Formula, Symmetry, Case, Theory, Remark, Result
Hf3Co4Al, R-3m, at the lattice parameters of Hf3Ru4Al, r2SCAN, -, electronic density of states near the Fermi level (within about 0.2 eV) 0.263 states/eV per atom; Voigt–Reuss–Hill shear modulus 78.94 GPa; aggregate Young's modulus Y (VRH) 192.7 GPa; second-order elastic constant C11 223.2 GPa; second-order elastic constant C12 57.15 GPa; second-order elastic constant C13 61.05 GPa
V2Ru3Ir3, R-3m, +1.8% shear strain between [0001] and [11-20], HSE06, "doubtful: the k-mesh, or the interpolation on it, may be too coarse", electronic density of states near the Fermi level (within about 0.2 eV) 0.632 states/eV per atom
Co5Ni, Cmmm, "+1.6% uniaxial strain along [100], other dimensions held", v2-sregTM, -, electronic density of states near the Fermi level (within about 0.2 eV) 1.045 states/eV per atom; near-E_F spin polarization -72.73 %; highest spin moment of any atom 1.802 μB
MgSn3S2Se2, R-3m, -, r2SCAN, -, electronic density of states near the Fermi level (within about 0.2 eV) 0.033 states/eV per atom
SrPd3Cu2, P6/mmm, -, SCAN, -, electronic density of states near the Fermi level (within about 0.2 eV) 0.408 states/eV per atom
Fe2Co2Al3Si, P4/mmm, -, r2SCAN, -, electronic density of states near the Fermi level (within about 0.2 eV) 0.615 states/eV per atom; near-E_F spin polarization -46.33 %; highest spin moment of any atom 0.483 μB
HfNb2MoC4, C2/m, under uniaxial strain of -1.5% in the [001] direction, MS-PBEl, -, electronic density of states near the Fermi level (within about 0.2 eV) 0.409 states/eV per atom; elastic strain energy 3.285 meV/atom; uniaxial normal stress (compression negative) -6.216 GPa
Nb7Mo, P4/mmm, +1.5% biaxial strain in the (110) plane, optB86b-vdW, -, electronic density of states near the Fermi level (within about 0.2 eV) 1.318 states/eV per atom
Zr3NO, R-3, -, AM05, -, electronic density of states near the Fermi level (within about 0.2 eV) 0.495 states/eV per atom
Zr2Ti2C3, C2/m, -, BLYP, -, electronic density of states near the Fermi level (within about 0.2 eV) 0.456 states/eV per atom
BaGa2SnO6, P4/mmm, -, HSE06, -, electronic density of states near the Fermi level (within about 0.2 eV) 0.155 states/eV per atom
MnNi7, Fm-3m, pressurized to 8 GPa, PBEsol, -, electronic density of states near the Fermi level (within about 0.2 eV) 1.256 states/eV per atom; near-E_F spin polarization -49.52 %; highest spin moment of any atom 3.068 μB
carbon disulfide, P-3m1, -, r2SCAN+rVV10, -, electronic density of states near the Fermi level (within about 0.2 eV) 0.362 states/eV per atom; mean carrier speed at the Fermi energy 7.399 10⁵ m/s; ΔE relative to Cmce 1197 meV/atom
Ni3Ga, I4/mmm, -, r2SCAN+SOC, -, electronic density of states near the Fermi level (within about 0.2 eV) 1.240 states/eV per atom
AlGeSb, P-3m1, at the lattice parameters of GaGeSb, HSE06, -, electronic density of states near the Fermi level (within about 0.2 eV) 0.042 states/eV per atom
cadmium telluride, P6_3/mmc, pressurized to 4 GPa, r2SCAN, doubtful, electronic density of states near the Fermi level (within about 0.2 eV) 0.233 states/eV per atom